Simulation summary

r2SCAN meta-GGA predicts that the Ni$_2$AuAg(010) surface (#12) (t$_{film}$ = 8.3 Å) (remark: doubtful) has a work function of 4.42 eV.